Computed values

[revPBE] titanium dioxide(B), (100) surface plane, 11.6 Å slab (remark: doubtful: it includes the strain energy of another functional's geometry): surface energy σ = 0.53 J/m^2 [experiment: TiO2 (rutile, P42/mnm): mean surface energy 2.2 J/m² (calorimetry)]